Calculated properties

(111) face of bare copper, ordered monolayer of the alkyne C6H10 (R-C≡CH → RCC* + ½ H2, R = butyl), 3.64 molecules per nm², 1 per cell by rev-vdW-DF2 (remark: this kind of calculation missed its lab check; such tilts were far too large) -> tilt of the tails from the surface normal 66 degrees
clean (-111) surface of monoclinic HfO2, ordered monolayer of the thiol C12H26S (R-SH → RS* + H*, R = dodecyl, H* on a surface anion), 2.29 molecules per nm², 1 per cell by rev-vdW-DF2 (remark: this kind of calculation missed its lab check; such tilts were far too large) -> tilt of the tails from the surface normal 67 degrees